{"formula": "one strontium atom on an unsupported InSe monolayer with one selenium vacancy on the upper side", "case": "where it lands from below", "xc": "r2SCAN+rVV10", "Sr magnetic moment (Hirshfeld) [μB]": 0.00, "N↑ − N↓ [μB]": 0.0}